Simulation summary

Ba$_{2}$PbO$_{6}$H$_{6}$ (#148)
functional: r2SCAN+rVV10
volume: 12.1 Å³/atom

PtSr$_{3}$LiO$_{6}$ (#167)
functional: DFT-r2SCAN
volume: 13.6 Å³/atom

NpNiErO$_{6}$ (#163)
functional: r2SCAN+U
volume: 12.9 Å³/atom

Al$_{2}$NbZr (#62)
functional: DFT-r2SCAN
volume: 18.4 Å³/atom